DFT results

Ti2Cu3Ag (P-6m2); EAM (force field); bulk modulus: 105 GPa
Al3NbO7 (Cmcm); B3LYP; bulk modulus: 112 GPa
In5As4Sb (R3m); DFT (PBEsol); bulk modulus: 52 GPa
K4Ba4As3P (P-43m); MACE-MPA-0 (machine-learned potential); bulk modulus: 23 GPa
Al3SbTe2 (Immm); PET-OMAD-S (machine-learned potential); bulk modulus: 65 GPa
Pt2In2B (Immm); PET-MAD-S 1.6 (machine-learned potential); bulk modulus: 148 GPa
K2MgTe2 (Ibam); DFT (PBEsol); bulk modulus: 18 GPa
ScAu4In (Cmmm); DFT (PBEsol); bulk modulus: 136 GPa
TiCuAl2 (P4/mmm); DFT (PBEsol); bulk modulus: 125 GPa
BaZnSi (P-6m2); DFT (PBEsol); bulk modulus: 49 GPa
CaBi2O6 (P-31m); PET-OMAD-S (machine-learned potential); bulk modulus: 82 GPa
ZnIn2SnSb4 (I-42m); DFT (PBEsol); bulk modulus: 45 GPa